At the a mean-field microkinetic model on optB88-vdW//rev-vdW-DF2 (worse than guessing on published processes) level, the PtCl2(CO)2–purge–SiH3N(CH3)2–purge sequence for thermal ALD of PtSi on the Si-terminated PtSi(011) substrate (lattice constants b < a < c) (doses: 10 Pa for 2 s then 100 Pa for 10 s, with 5 s purges) (remark: this model missed its lab check; growth from the precursor alone may be false; the model has no sink for the precursor's carbon, so any that stays limits growth; some by-products' volatility is assumed; saturation is unsure, as dense layers rebuild the surface; no growth of PtSi, with solid C favoured; that may be false, as this functional puts deposition too far uphill) shows a net Pt growth per cycle (100 °C) of 0.00 atoms/nm² and a net Si growth per cycle (100 °C) of 0.00 atoms/nm².
At the rev-vdW-DF2 level, the reaction Ru(EtCp)(dmpd)* + O* → Ru(cyclo[C(CHCH3)CHCHCHCH])(dmpd)* + OH* on Ru(10-11) (dmpd: 2,4-dimethylpentadienyl) (remark: this method puts whole depositions too far uphill; close to its periodic image, so may depend on the cell's size) shows a reaction energy (each species adsorbed separately) of -2.46 eV.
According to r2SCAN, an iron atom occupying an indium lattice site (FeIn) in bixbyite In2O3 (at the In site with 6 O neighbors (average distance 2.18 Å), spin moment 3 μB in the +2 charge state and 4 μB in the +1 charge state, with the +1 charge state in a metastable structure) (remark: a lower electronic state was found; the host also self-traps holes; such energies were too low in their lab check) has a vertical photoionization energy (hole release from charge +2) of 1.37 eV.
According to r2SCAN ΔSCF, an O atom (bonded to 4 Hf at 2.06 to 2.56 Å; 3.8 Å into the amorphous HfO2 from the electrode's outer plane) in a stack of TaN(001)/a-HfO2/TaN(001) stack with 4.8 extra O atoms per nm² (remark: atoms' shifts narrowly missed their lab check; one small model of the interface; the stack has a lower, rebuilt form; the shift's zero is unsure by a few tenths of an eV) has a core-level O 1s binding-energy shift (relative to the mean line 3 to 5.5 Å from the metal in the amorphous HfO2) of 0.34 eV.
According to HSE06 on r2SCAN geometries (VASP), Au interstitial at the (111) intrinsic stacking fault in cubic Si (No. 227) (in the q = +1 charge state) (remark: not checked against measurements) has a segregation energy (on the lowest site in the fault, negative if bound) of -0.256 eV.
At the a collision-limit estimate on CCSD(T)//PBE0-D3(BJ) with Lindemann falloff level, the gas-phase reaction cyclo[C(CH2CH3)(SiCl3)CHCHCHCH] → EtCp + SiCl3 (remark: not checked against measurements) shows a log10 of an upper bound on the rate constant in s⁻¹ (300 °C, in 100 Pa of N2) of -7.7.
According to r2SCAN, C on Al's site in zinc-blende AlAs (F-43m) (charge +1) has a distance from C to As (the 4 nearest As) of 2.12 Å and a stretching force constant between C and As (the 4 nearest As) of 3.9 eV/Å².
At the r2SCAN level, a Ga vacancy near the interface of Al2O3 on GaN(0001) (6.1 Å into the GaN from interface 1, the Ga face, (0001), of GaN against Al2O3, at a site bonded to 4 N) (remark: one site in one model; one charge is only metastable; the defect moves or rebonds away from this site; the same calculation in HSE06 missed its lab check) shows a transition level above valence band of GaN (+4/+3) of -0.45 eV.
According to CCSD(T)//ωB97X-D3(BJ), dissociative electron capture by gaseous IrOF2 to give IrF2⁻ and atomic oxygen (remark: not checked against measurements; some of this molecule's thresholds have a large triples correction) has a thermochemical threshold energy at 0 K of 1.45 eV.
At the scalar-relativistic r2SCAN level, the N + Ge system (two neutral atoms in free space) (pair energy minus the sum of the isolated-atom energies, lowest state found) (remark: not checked against measurements) shows an interaction energy (1.5 Å apart) of -3.057 eV.
According to PW6B95-D3(BJ)//ωB97X-D3(BJ), the gas-phase abstraction SiH(N(CH3)2)3 + H → Si(N(CH3)2)3 + H2 (remark: the same calculation in ωB97M-V missed its lab check on activation energies; part of the path wasn't followed, so the barrier may be higher) has an activation enthalpy at 298 K (from separated reactants, doublet path) of -1.6 kJ/mol.
According to r2SCAN, P_{i} migration in cubic W (No. 229) (highest saddle point along the three-dimensional migration path, P with 6 W in its first coordination shell) (remark: rough, from a coarse k-mesh) has a relaxation volume of 19.3 Å³.
According to HSE06, AlN (wurtzite), Be content 4.17% and Si content 4.17% of cation sites (fully relaxed, single Al44Be2Si2N48 SQS) (remark: the same calculation in r2SCAN+rVV10 missed its lab check) has an electromechanical coupling kt² of 6.5 %.
At the ωB97M-V//ωB97X-D3(BJ) level, the gas-phase dissociation Ga(C5Me5)Me2 → GaMe2 + C5Me5 (remark: not checked against measurements) shows a bond dissociation energy at 0 K of 2.68 eV.
According to rev-vdW-DF2 on r2SCAN+rVV10 geometries, lone Bi adatom on a suspended 1H-MoS2 sheet, one layer thick, with a 21.8° tilt boundary of pentagons and heptagons with Mo-Mo bonds (remark: the same calculation in r2SCAN+rVV10 missed its lab check) has a binding energy (at its deepest site, against the free atom, positive if bound) of 2.08 eV, an energy relative to the free atom (at the transition state for passing through) of 1.65 eV, an energy relative to an adatom on the pristine sheet (at its deepest site) of -1.68 eV and an energy relative to an adatom on the pristine sheet (at the transition state for passing through) of 2.05 eV.
According to dielectric-dependent range-separated hybrid r2SCAN, gold adatom on a single layer of SnO in vacuum, with no substrate (remark: such values missed their lab check) has a transition level above valence band (+1/0) of 2.49 eV, a transition level below conduction band (+1/0) of 3.13 eV, a transition level relative to the vacuum level (+1/0) of -4.57 eV, a transition level above valence band (0/-1) of 2.76 eV, a transition level below conduction band (0/-1) of 2.86 eV and a transition level relative to the vacuum level (0/-1) of -4.29 eV.
According to PBEsol, L12 Cu3Au (remark: not checked against measurements) has an electron-phonon coupling constant λ of 0.139, a transport electron-phonon coupling constant λ_tr of 0.147 and a logarithmic average phonon energy ω_log of 14.0 meV. Measurements on it find an electron–phonon coupling constant of 0.13 (ordered, 4.2 K, ordered (annealed) alloy, point-contact lambda derived from spectra, point-contact spectroscopy).
According to RPA+rSE@PBEsol//r2SCAN+rVV10, H2S adsorbed on a free monolayer of WS2 (coverage 0.72 per nm², intact) (remark: not checked against measurements) has an adsorption energy (negative if bound) of -0.16 eV.
According to r2SCAN on HSE06 geometries, a carbon atom occupying a nitrogen lattice site neighboring a nitrogen-site vacancy (CN–VN) in sinoite (Si2N2O) (charge +3, spin 1/2, about C1 symmetry, nucleus: O with 2 Si at 1.62 to 1.63 Å, 2.79 Å from the atom with the most spin) (remark: in a test radical the isotropic part was over 25% off the all-electron value) has an isotropic ¹⁷O hyperfine coupling a of -6.36 MHz and an axial ¹⁷O hyperfine coupling b (A∥ = a + 2b) of -4.96 MHz.
At the r2SCAN on HSE06 geometries level, a boron atom occupying a silicon lattice site neighboring a germanium atom occupying a silicon lattice site (BSi–GeSi) in alpha-quartz SiO2 (No. 154) (charge +1, spin 1, about C1 symmetry, nucleus: O with 1 B at 1.45 Å and 1 Si at 1.68 Å, 2.36 Å from the atom with the most spin) (remark: HSE06, which gave the structure, may spread the hole too far) shows a quadrupole coupling eQVzz/h of ¹⁷O of 7.92 MHz and a net spin on the atom (in its Voronoi cell) of 0.470 electrons.
According to transition-state theory on r2SCAN+rVV10, aniline adsorbed on GaN(0001) with every outermost Ga atom capped, 75% by OH and 25% by H2O (1.05 nm² supercell, gas pressure 10 Pa) (remark: not checked against measurements; the polar slab has an unscreened field; the slab has a lower form) has a log10 of the equilibrium fractional coverage by the intact molecule, ignoring reactions (250 °C) of -6.9.
At the r2SCAN level, a single F-for-O substitution in an amorphous oxide with cation composition In:Ga:Zn = 2:2:1 (charge -1, as a fluoride ion, with two electrons trapped near it, with F bonded to In at 2.10 Å, In at 2.36 Å, Zn at 2.43 Å, In at 2.49 Å) (remark: a learned potential made the glass) shows a highest harmonic wavenumber of the defect's atoms, with the host held of 388 cm-1 and a Bader charge of that F of -0.79 e.
At the ωB97X-D3(BJ) level, a gas-phase ligand-exchange intermediate (reactants ZrF4 + AlI3, products ZrF3I + AlFI2) (singlet, both breaking and forming bonds present, off the reaction path) shows an entropy at 298 K and 1 bar relative to the separated reactants of -166.0 J/(mol K), a Zr-I distance (additional bond between the two reactants) of 3.05 Å, a Zr-I Mayer bond order (additional bond between the two reactants) of 0.44 and a total Hirshfeld charge on the first reactant's atoms of -0.23 e.
According to PBE0-D3(BJ)//ωB97X-D3(BJ), the gas-phase dissociation SiOF(OH) → SiOF + OH (remark: not checked against measurements) has a bond dissociation energy at 0 K of 5.13 eV.